Simulation summary

Formula & System & Theory & Remark & Result \\
\hline
aqueous-phase Si–N bond breaking by H$_{3}$PO$_{4}$ in silicon nitride modeled by the SiF$_{3}$-NHSiH$_{3}$ cluster & 1 explicit waters beyond the reactants, c(etchant) = 1 mol/L, associative & ωB97M-V/C-PCM//B3LYP-D4 & this method missed its lab check; ωB97M-V's Si-N barriers are far below those from measured etch rates & Gibbs free energy of activation ΔG‡ at 25 °C for the greatest climb from the reactants or any previously reached minimum 45.1 kJ/mol; log10 k (Eyring, per bond, k in s⁻¹, 25 °C, 1 M etchant) 4.9 \\
the aqueous cleavage of the Ta-O bond of TaO(OH)2-OTaO(OH)2 (a cluster model of Ta2O5) by HF & 4 further explicit waters, etchant at 1 mol/L, a path on which the metal first binds the new group & r2SCAN-D4/SMD//B3LYP-D4 & this method missed its lab check; the vibrations don't confirm a saddle; the metal has fewer neighbors than in many solids, so may react far more easily than its film; the metal may hold too few waters; ωB97M-V's barriers on metals are below measured ones; forms with a further bridge, which can be much lower, were left out & Gibbs free energy of activation ΔG‡ at 25 °C for the greatest climb from the reactants or any previously reached minimum 63.6 kJ/mol; log10 k (Eyring, per bond, k in s⁻¹, 25 °C, 1 M etchant) 1.7 \\
aqueous cleavage of the Si-O bond of Si(CH=CH2)(CH3)2-OSiH3 (a cluster model of a silylated oxide or low-k film) by HF & 3 additional explicit water molecules, 1 M etchant, associative mechanism & LC-ωPBE-D3(BJ)/SMD//B3LYP-D4 & this method missed its lab check & Gibbs free energy of activation ΔG‡ at 25 °C for the greatest climb from the reactants or any previously reached minimum 101.5 kJ/mol; log10 k (Eyring, per bond, k in s⁻¹, 25 °C, 1 M etchant) -5.0 \\
the aqueous cleavage of the Sn-O bond of Sn(OH)3-OSn(OH)3 (a cluster model of SnO2) by OH⁻ & 3 further explicit waters, etchant at 1 mol/L, hydrolysis & ωB97M-V/C-PCM//B3LYP-D4 & this method missed its lab check; the metal has fewer neighbors than in many solids, so may react far more easily than its film; the metal may hold too few waters; ωB97M-V's barriers on metals are below measured ones; forms with a further bridge, which can be much lower, were left out & Gibbs free energy of activation ΔG‡ at 25 °C for the greatest climb from the reactants or any previously reached minimum 46.9 kJ/mol; log10 k (Eyring, per bond, k in s⁻¹, 25 °C, 1 M etchant) 4.6 \\
the aqueous cleavage of the Si-O bond of SiF3-OPO(OH)2 (a cluster model of phosphosilicate glass) by water (helped by H3PO4) & 3 further explicit waters, etchant at 1 mol/L, associative path & PBE0-D3(BJ)/SMD//B3LYP-D4 & this method missed its lab check & effective activation Gibbs energy at 25 °C (maximum rise above the lowest preceding minimum, reactants and off-path minima included) 30.8 kJ/mol; log10 k (Eyring, per bond, k in s⁻¹, 25 °C, 1 M etchant) 7.4 \\
aqueous-phase rupture of the Ge–O linkage in Ge(OH)$_{3}$-OSiH$_{3}$, a cluster mimicking the oxide on SiGe, by the HF$_{2}$⁻ anion & 6 additional explicit water molecules, 1 M etchant, associative mechanism & ωB97M-V/SMD//B3LYP-D4 & this method missed its lab check & Gibbs free energy of activation ΔG‡ at 25 °C for the greatest climb from the reactants or any previously reached minimum 39.2 kJ/mol; log10 k (Eyring, per bond, k in s⁻¹, 25 °C, 1 M etchant) 5.9; log10 of the dilute-limit bimolecular TST rate constant per bond in M⁻¹ s⁻¹ at 25 °C 5.9 \\
aqueous cleavage of the Si-O bond of SiF-O at a corner of the prism Si6O9, on the edge between its two triangles, whose other corners bear H (a cluster model of SiO2) by water & associative pathway in pure water, 3 extra explicit H2O & LC-ωPBE-D3(BJ)/SMD//B3LYP-D4 & this method missed its lab check & Gibbs free energy of activation ΔG‡ at 25 °C for the greatest climb from the reactants or any previously reached minimum 59.8 kJ/mol; per-bond log10 TST rate (rate in s⁻¹) in water alone at T = 25 °C 2.3 \\
aqueous etch step in which HF$_{2}$⁻ breaks the Si-O bond of the Sn-silicate cluster SiF$_{3}$-OSn(OH)$_{3}$ & 3 additional explicit water molecules, 1 M etchant, associative pathway, not the lowest path found & ωB97M-V/SMD//B3LYP-D4 & this method missed its lab check; the metal has fewer neighbors than in many solids, so may react far more easily than its film; the metal may hold too few waters; forms with a further bridge, which can be much lower, were left out & Gibbs free energy of activation ΔG‡ at 25 °C for the greatest climb from the reactants or any previously reached minimum 46.0 kJ/mol \\
aqueous cleavage of the Si-P bond of SiH2(OH)-PH2 (a cluster model of phosphorus-doped silicon) by water (helped by H3PO4) & 3 additional explicit water molecules, 1 M etchant, associative mechanism & PBE0-D3(BJ)/SMD//B3LYP-D4 & this method missed its lab check & Gibbs free energy of activation ΔG‡ at 25 °C for the greatest climb from the reactants or any previously reached minimum 72.1 kJ/mol; log10 k (Eyring, per bond, k in s⁻¹, 25 °C, 1 M etchant) 0.2 \\
aqueous cleavage of the Si-O bond of Si(CH3)(OH)2-OH (a cluster model of a low-k organosilicate) by OH⁻ & 3 additional explicit water molecules, 1 M etchant, associative mechanism & DLPNO-CCSD(T)/CBS//B3LYP-D4 plus ωB97M-V/SMD solvation & this method missed its lab check & Gibbs free energy of activation ΔG‡ at 25 °C for the greatest climb from the reactants or any previously reached minimum 52.3 kJ/mol; log10 k (Eyring, per bond, k in s⁻¹, 25 °C, 1 M etchant) 3.6 \\
Mo–O scission in MoO$_{3}$ by NH$_{2}$OH(aq) (attacking atom: O, cluster model: MoO$_{2}$(OH)-OMoO$_{2}$OH) & pathway with the entering group first bound to the metal, at 1 M etchant with 3 more explicit waters & ωB97M-V/SMD//B3LYP-D4 & this method missed its lab check; the metal has fewer neighbors than in many solids, so may react far more easily than its film; the metal may hold too few waters; ωB97M-V's barriers on metals are below measured ones; forms with a further bridge, which can be much lower, were left out & Gibbs free energy of activation ΔG‡ at 25 °C for the greatest climb from the reactants or any previously reached minimum 35.3 kJ/mol; log10 k (Eyring, per bond, k in s⁻¹, 25 °C, 1 M etchant) 6.6 \\
the aqueous cleavage of the Ge-H bond of Ge(SiH3)3-H (a cluster model of SiGe) by OH⁻ with N(CH3)4⁺ & 3 further explicit waters, etchant at 1 mol/L, its parts already together, direct path with no adduct & PBE0-D3(BJ)/SMD//B3LYP-D4 & this method missed its lab check; rough, as its top isn't a saddle; ωB97M-V's barriers for Ge and SiGe are far above those from measured etch rates & Gibbs free energy of activation ΔG‡ at 25 °C for the greatest climb from the reactants or any previously reached minimum 121.8 kJ/mol; log10 of the Eyring rate constant per bond (s⁻¹) at 25 °C and 1 M preassociated etchant -8.5 \\